{"compound": "BeSiO3", "space_group": "Aem2", "system": "(001) facet", "method": "r2SCAN", "surface energy [J/m^2]": 1.5}
{"compound": "WTa3N4", "space_group": "P-6m2", "system": "(40-41) facet", "method": "r2SCAN", "surface energy [J/m^2]": 2.6}